DFT results

Calculations on the (0001) surface of LiAlNb2TeSe3Cl3 (space group R3) with r²SCAN+rVV10 yield a work function of 5.4 eV.

With r²SCAN+rVV10, we obtain for the (001) surface plane of Ta$_2$W$_3$Re$_2$Al$_2$ (space group I4/mmm, No. 139) a work function of 3.6 eV.

With DFT-r2SCAN, we obtain for the (100) surface of Hf12Re5Os4Au5 (space group Cmmm) a work function of 4.9 eV.

Calculations on the (21-32) surface of Ti5Si3C (space group P63/mcm) with DFT-r2SCAN yield a work function of 3.7 eV.

Calculations on the (10$\bar{1}$0) surface plane of Ti$_4$SnC$_3$ (space group P6$_3$/mmc, No. 194) with DFT-r2SCAN yield a work function of 3.9 eV.

With DFT-r2SCAN, we obtain for the (001) surface of Ni2GaSi2 (space group I4/mmm) (no spin) a work function of 4.6 eV.

Calculations on the (210) surface plane of VTc$_2$As (space group Fm$\bar{3}$m, No. 225) with r²SCAN+rVV10 yield a work function of 4.5 eV.

Calculations on the (001) surface plane of CuMnS$_2$ (space group Pnma, No. 62) with DFT-r2SCAN yield a work function of 5.5 eV.

With DFT-r2SCAN, we obtain for the (0001) surface plane of Ru$_3$Cd (space group P$\bar{3}$m1, No. 164) a work function of 4.4 eV.

With r²SCAN+rVV10, we obtain for the ($\bar{1}$32) surface plane of Ti$_{16}$N$_{17}$ (space group P$\bar{1}$, No. 2) a work function of 3.0 eV.

With DFT-r2SCAN, we obtain for the (210) surface plane of CuAl (space group P2$_1$3, No. 198) a work function of 4.6 eV.

With DFT-r2SCAN, we obtain for the (331) surface of Heusler Pd2HfAl (space group Fm-3m) a work function of 4.4 eV.

With r²SCAN+rVV10, we obtain for the (001) surface plane of TiVSe$_4$ (space group P2/m, No. 10) a work function of 5.7 eV.

With DFT-r2SCAN, we obtain for the (3$\bar{1}$$\bar{2}$1) surface plane of Hf$_{10}$Ge$_7$ (space group P$\bar{3}$1m, No. 162) a work function of 4.1 eV.

Calculations on the (211) surface plane of Nb$_3$Sb (space group Pm$\bar{3}$n, No. 223) with DFT-r2SCAN yield a work function of 3.8 eV.

With DFT-PBEsol, we obtain for the (112) surface plane of Cr$_4$ZrN$_5$ (space group I4/m, No. 87) a work function of 3.9 eV.

Calculations on the (001) surface plane of W$_2$CoSn (space group P4/nmm, No. 129) with DFT-r2SCAN yield a work function of 4.9 eV.

Calculations on the (10-12) surface of Ta5N6 (space group P63/mcm) with DFT-r2SCAN yield a work function of 3.4 eV.

Calculations on the (10$\bar{1}$4) surface plane of Ta$_8$Nb$_4$N$_{11}$ (space group R$\bar{3}$m, No. 166) with DFT-r2SCAN yield a work function of 4.8 eV.

With DFT-r2SCAN, we obtain for the (100) surface plane of TcSi (space group Pm$\bar{3}$m, No. 221) a work function of 4.9 eV.

With DFT-PBEsol, we obtain for the (101) surface of CaNiIr (space group Imma) (no spin) a work function of 2.5 eV.

With DFT-r2SCAN, we obtain for the (0001) surface plane of MgRu$_3$ (space group P$\bar{3}$m1, No. 164) a work function of 4.3 eV.

With DFT-r2SCAN, we obtain for the (010) surface plane of MgTi$_4$C$_2$N$_3$ (space group Immm, No. 71) a work function of 3.6 eV.

Calculations on the (001) surface of Mg2Ta2Mo3Si2N10 (space group C2/m) with DFT-r2SCAN yield a work function of 3.7 eV.